Computed values

According to GGA-PBEsol, Cr3Nb2Hf3N8 (Pm, monoclinic) has a shortest Cr nearest-neighbour distance of 2.061 Å and a distance from chromium to the furthest atom in its first coordination sphere of 2.203 Å.

At the GGA-PBE level, CrInNa2O4 (C2/m, monoclinic) shows a shortest Cr nearest-neighbour distance of 2.064 Å and a distance from chromium to the furthest atom in its first coordination sphere of 2.071 Å.

According to GGA-PBE, CrCsP2Se7 (C2, monoclinic) has a shortest Cr nearest-neighbour distance of 2.538 Å and a distance from chromium to the furthest atom in its first coordination sphere of 2.561 Å.

According to DFT-LDA, SnCr3O8 (C2/m, monoclinic) has a shortest Cr nearest-neighbour distance of 1.861 Å and a distance from chromium to the furthest atom in its first coordination sphere of 1.931 Å.